formula, symmetry, system, method, γ_surf [J/m²]
Ga₃FeMn₂, P4/mmm, (110) surface plane, r²SCAN, 1.3
C₄N₄S₃, P2₁/m, (010) surface plane, r2SCAN+rVV10, 0.2
BeLi₂I₄, I4̄2m, (213) surface plane, r2SCAN+rVV10, 0.3
V₂SrO₅, Pmmn, (031) surface plane, r²SCAN, 1.0